gaseous NbO (name: niobium monoxide) was studied in binary-encounter-Bethe (BEB) theory on Hartree-Fock orbitals with an ωB97M-V threshold (remark: not checked against measurements; Hartree-Fock's electronic state may differ from DFT's), where its Maxwellian electron-impact ionization rate coefficient at Te = 2 eV equals 9.3e-16 m³/s, its Maxwellian electron-impact ionization rate coefficient at Te = 3 eV equals 4.4e-15 m³/s, its Maxwellian electron-impact ionization rate coefficient at Te = 5 eV equals 1.8e-14 m³/s and its Maxwellian electron-impact ionization rate coefficient at Te = 10 eV equals 6.6e-14 m³/s.
gaseous Mo(CO)6 (name: hexacarbonylmolybdenum) was studied in binary-encounter-Bethe (BEB) theory on Hartree-Fock orbitals with an ωB97M-V threshold (remark: not checked against measurements; its ionization threshold is unsure; Hartree-Fock's electronic state may differ from DFT's), where its Maxwellian electron-impact ionization rate coefficient at Te = 2 eV equals 8.8e-16 m³/s, its Maxwellian electron-impact ionization rate coefficient at Te = 3 eV equals 5e-15 m³/s, its Maxwellian electron-impact ionization rate coefficient at Te = 5 eV equals 2.5e-14 m³/s and its Maxwellian electron-impact ionization rate coefficient at Te = 10 eV equals 1.2e-13 m³/s.
Within binary-encounter-Bethe (BEB) theory on Hartree-Fock orbitals with an ωB97M-V threshold, gaseous ScH2(OH) (name: dihydrido(hydroxo)scandium) (remark: not checked against measurements; Hartree-Fock's electronic state may differ from DFT's) is found to have a Maxwellian electron-impact ionization rate coefficient at Te = 2 eV of 2.7e-16 m³/s, a Maxwellian electron-impact ionization rate coefficient at Te = 3 eV of 2e-15 m³/s, a Maxwellian electron-impact ionization rate coefficient at Te = 5 eV of 1.2e-14 m³/s and a Maxwellian electron-impact ionization rate coefficient at Te = 10 eV of 5.3e-14 m³/s.
Within binary-encounter-Bethe (BEB) theory on Hartree-Fock orbitals with an ωB97M-V threshold, gaseous Ir(hfac)(C2H4) (name: (ethylene)(hexafluoroacetylacetonato)iridium) (remark: not checked against measurements; Hartree-Fock's electronic state may differ from DFT's) is found to have a Maxwellian electron-impact ionization rate coefficient at Te = 2 eV of 7e-16 m³/s, a Maxwellian electron-impact ionization rate coefficient at Te = 3 eV of 4.6e-15 m³/s, a Maxwellian electron-impact ionization rate coefficient at Te = 5 eV of 2.8e-14 m³/s and a Maxwellian electron-impact ionization rate coefficient at Te = 10 eV of 1.5e-13 m³/s.
gaseous Si(iPr)F2 (name: difluoro(isopropyl)silicon) was studied in binary-encounter-Bethe (BEB) theory on Hartree-Fock orbitals with an ωB97M-V threshold (remark: not checked against measurements), where its Maxwellian electron-impact ionization rate coefficient at Te = 2 eV equals 2.5e-16 m³/s, its Maxwellian electron-impact ionization rate coefficient at Te = 3 eV equals 1.8e-15 m³/s, its Maxwellian electron-impact ionization rate coefficient at Te = 5 eV equals 1.2e-14 m³/s and its Maxwellian electron-impact ionization rate coefficient at Te = 10 eV equals 7e-14 m³/s.
gaseous Ir(PF3)3 (name: tris(trifluorophosphine)iridium) was studied in binary-encounter-Bethe (BEB) theory on Hartree-Fock orbitals with an ωB97M-V threshold (remark: not checked against measurements; Hartree-Fock's electronic state may differ from DFT's), where its Maxwellian electron-impact ionization rate coefficient at Te = 2 eV equals 3.6e-16 m³/s, its Maxwellian electron-impact ionization rate coefficient at Te = 3 eV equals 2.6e-15 m³/s, its Maxwellian electron-impact ionization rate coefficient at Te = 5 eV equals 1.7e-14 m³/s and its Maxwellian electron-impact ionization rate coefficient at Te = 10 eV equals 9.8e-14 m³/s.
Within binary-encounter-Bethe (BEB) theory on Hartree-Fock orbitals with an ωB97M-V threshold, gaseous Ga(OAc) (name: (acetato)gallium) (remark: not checked against measurements) is found to have a Maxwellian electron-impact ionization rate coefficient at Te = 2 eV of 2.4e-16 m³/s, a Maxwellian electron-impact ionization rate coefficient at Te = 3 eV of 1.8e-15 m³/s, a Maxwellian electron-impact ionization rate coefficient at Te = 5 eV of 1.1e-14 m³/s and a Maxwellian electron-impact ionization rate coefficient at Te = 10 eV of 6e-14 m³/s.
Within binary-encounter-Bethe (BEB) theory on Hartree-Fock orbitals with an ωB97M-V threshold, gaseous HfMeF2 (name: difluoro(methyl)hafnium) (remark: not checked against measurements; Hartree-Fock's electronic state may differ from DFT's) is found to have a Maxwellian electron-impact ionization rate coefficient at Te = 2 eV of 3.9e-16 m³/s, a Maxwellian electron-impact ionization rate coefficient at Te = 3 eV of 2.3e-15 m³/s, a Maxwellian electron-impact ionization rate coefficient at Te = 5 eV of 1.2e-14 m³/s and a Maxwellian electron-impact ionization rate coefficient at Te = 10 eV of 5.8e-14 m³/s.
gaseous Si(tBu)Cl2 (name: (tert-butyl)dichlorosilicon) was studied in binary-encounter-Bethe (BEB) theory on Hartree-Fock orbitals with an ωB97M-V threshold (remark: not checked against measurements), where its Maxwellian electron-impact ionization rate coefficient at Te = 2 eV equals 4.7e-16 m³/s, its Maxwellian electron-impact ionization rate coefficient at Te = 3 eV equals 3.6e-15 m³/s, its Maxwellian electron-impact ionization rate coefficient at Te = 5 eV equals 2.4e-14 m³/s and its Maxwellian electron-impact ionization rate coefficient at Te = 10 eV equals 1.3e-13 m³/s.
gaseous AcOH (name: acetic acid) was studied in binary-encounter-Bethe (BEB) theory on Hartree-Fock orbitals with an ωB97M-V threshold (remark: not checked against measurements), where its Maxwellian electron-impact ionization rate coefficient at Te = 2 eV equals 6.5e-17 m³/s, its Maxwellian electron-impact ionization rate coefficient at Te = 3 eV equals 6.8e-16 m³/s, its Maxwellian electron-impact ionization rate coefficient at Te = 5 eV equals 5.7e-15 m³/s and its Maxwellian electron-impact ionization rate coefficient at Te = 10 eV equals 3.7e-14 m³/s.
gaseous Si(iPr)Cl2 (name: dichloro(isopropyl)silicon) was studied in binary-encounter-Bethe (BEB) theory on Hartree-Fock orbitals with an ωB97M-V threshold (remark: not checked against measurements), where its Maxwellian electron-impact ionization rate coefficient at Te = 2 eV equals 4.3e-16 m³/s, its Maxwellian electron-impact ionization rate coefficient at Te = 3 eV equals 3.2e-15 m³/s, its Maxwellian electron-impact ionization rate coefficient at Te = 5 eV equals 2.1e-14 m³/s and its Maxwellian electron-impact ionization rate coefficient at Te = 10 eV equals 1.1e-13 m³/s.
gaseous SiCl3(NH3) (name: amminetrichlorosilicon) was studied in binary-encounter-Bethe (BEB) theory on Hartree-Fock orbitals with an ωB97M-V threshold (remark: not checked against measurements), where its Maxwellian electron-impact ionization rate coefficient at Te = 2 eV equals 4.8e-16 m³/s, its Maxwellian electron-impact ionization rate coefficient at Te = 3 eV equals 3.4e-15 m³/s, its Maxwellian electron-impact ionization rate coefficient at Te = 5 eV equals 2.1e-14 m³/s and its Maxwellian electron-impact ionization rate coefficient at Te = 10 eV equals 1.1e-13 m³/s.
Within binary-encounter-Bethe (BEB) theory on Hartree-Fock orbitals with an ωB97M-V threshold, gaseous Bi(vinyl) (name: vinylbismuth) (remark: not checked against measurements) is found to have a Maxwellian electron-impact ionization rate coefficient at Te = 2 eV of 1e-15 m³/s, a Maxwellian electron-impact ionization rate coefficient at Te = 3 eV of 5.5e-15 m³/s, a Maxwellian electron-impact ionization rate coefficient at Te = 5 eV of 2.5e-14 m³/s and a Maxwellian electron-impact ionization rate coefficient at Te = 10 eV of 9.6e-14 m³/s.
gaseous c-C4H2F6 (name: 1,1,2,2,3,3-hexafluorocyclobutane) was studied in binary-encounter-Bethe (BEB) theory on Hartree-Fock orbitals with an ωB97M-V threshold (remark: not checked against measurements; its ionization threshold is unsure), where its Maxwellian electron-impact ionization rate coefficient at Te = 2 eV equals 3.2e-17 m³/s, its Maxwellian electron-impact ionization rate coefficient at Te = 3 eV equals 4.3e-16 m³/s, its Maxwellian electron-impact ionization rate coefficient at Te = 5 eV equals 4.8e-15 m³/s and its Maxwellian electron-impact ionization rate coefficient at Te = 10 eV equals 4.1e-14 m³/s.
gaseous Zr(OEt)2 (name: diethoxozirconium) was studied in binary-encounter-Bethe (BEB) theory on Hartree-Fock orbitals with an ωB97M-V threshold (remark: not checked against measurements; Hartree-Fock's electronic state may differ from DFT's; a ground state's spin is unsure; spin-contaminated), where its Maxwellian electron-impact ionization rate coefficient at Te = 2 eV equals 2.8e-15 m³/s, its Maxwellian electron-impact ionization rate coefficient at Te = 3 eV equals 1.1e-14 m³/s, its Maxwellian electron-impact ionization rate coefficient at Te = 5 eV equals 4.1e-14 m³/s and its Maxwellian electron-impact ionization rate coefficient at Te = 10 eV equals 1.6e-13 m³/s.
gaseous BH(NH3) (name: amminehydridoboron) was studied in binary-encounter-Bethe (BEB) theory on Hartree-Fock orbitals with an ωB97M-V threshold (remark: not checked against measurements; a ground state's spin is unsure), where its Maxwellian electron-impact ionization rate coefficient at Te = 2 eV equals 1.5e-15 m³/s, its Maxwellian electron-impact ionization rate coefficient at Te = 3 eV equals 6.2e-15 m³/s, its Maxwellian electron-impact ionization rate coefficient at Te = 5 eV equals 2.2e-14 m³/s and its Maxwellian electron-impact ionization rate coefficient at Te = 10 eV equals 7.1e-14 m³/s.